Simulation summary

vapor-phase conversion of VCl4 and SiH2I2 into VCl3I and SiH2ClI by exchange of ligands by transition-state theory with Eckart tunneling on ωB97M-V//ωB97X-D3(BJ) (remark: not checked against measurements) → decadic logarithm of the reaction rate constant in cm³ per molecule per second at 100 °C in the high-pressure limit -28.9, decadic logarithm of the reaction rate constant in cm³ per molecule per second at 200 °C in the high-pressure limit -26.0, decadic logarithm of the reaction rate constant in cm³ per molecule per second at 300 °C in the high-pressure limit -24.0, decadic logarithm of the reaction rate constant in cm³ per molecule per second at 400 °C in the high-pressure limit -22.6